| crystal | symmetry | method | result |
|---|---|---|---|
| Fe2Co4AlSi | R-3m | r2SCAN meta-GGA | wavelength of the reflectance dip 420 nm; minimum reflectance of the dip 49 % |
| MnC6O6N2H6S2F6 | #2 | r²SCAN+U+rVV10 | average Mn Bader charge 1.65 e; average C Bader charge 0.98 e; average O Bader charge -1.40 e; average N Bader charge -1.42 e; average H Bader charge 0.12 e; average S Bader charge 3.48 e |